DFT results

Compound & Symmetry & Case & Functional & Computed smallest direct gap [eV] \\
\hline
orthorhombic In$_{2}$GaP$_{3}$ & Imm2 & - & DFT-HSE06 & 1.738 \\
orthorhombic ZrSi$_{2}$O$_{6}$ & C222 & ε$_{biax}$ = +2.4% in the (001) plane, all other strains zero & HSE06@PBE & 6.867 \\
hexagonal CsBa$_{2}$AsCl$_{2}$ & P$\bar{6}$m2 & uniaxial [11$\bar{2}$0] strain of +2.25%, laterally clamped & HSE06@PBE & 1.626 \\
monoclinic BaZnOSe & Pm & - & DFT-PBE & 0.976 \\